First-principles data

compound & space group & system & theory & remark & result \\
\hline
Rb2Mn3O4 & P-1 & Al substituting for Mn (site 2 of 2), 1 in 12 & DFT-PBEsol & not the ground state & net spin moment of the cell 54 μB; largest spin moment on one atom 4.026 μB \\
Ru2CuAl3 & Cmmm & (010) surface, 12.5 Å film & DFT-PBEsol & - & work function 4.8 eV \\